Calculated properties

LaYTeO6 in P212121 / DFT (r2SCAN) / density: 5.94 g/cm³ / energy above competing phases: 35 meV/atom / cohesive energy: 5.78 eV/atom
orthorhombic Er2Se4Sr in Pnma, orthorhombic / r²SCAN+rVV10 / density: 6.53 g/cm³ / energy above competing phases: -35 meV/atom; vs measured: density = 6.44 g/cm³ (CaFe2O4 type, X-ray density)
trigonal Al8Ba3O16Ra in P-31m, trigonal / DFT (r2SCAN) / density: 4.48 g/cm³ / energy above competing phases: 12 meV/atom / cohesive energy: 6.23 eV/atom
orthorhombic Ba3OPb in Imma, orthorhombic / DFT (r2SCAN) / density: 6.37 g/cm³ / energy above competing phases: -55 meV/atom / cohesive energy: 3.95 eV/atom / states at Fermi level: 0.02 per eV per atom